OFR2 predicts that trigonal C$_{4}$CrSi$_{2}$W [P3m1, no. 156] has a DOS within ~0.2 eV of E$_{F}$ of 0.312 states/eV per atom, a spin polarization around the Fermi energy of 29.10 % and a highest spin magnetic moment among all atomic sites of 2.130 Bohr magnetons.